Simulation summary

HSE06 run on orthorhombic ZnSrF₄ [Cmcm] finished: theoretical E_g = 6.47 eV
HSE06 run on monoclinic Cu₄SiGeTe₆ [Cm] finished: V/N = 26.7 Å3/atom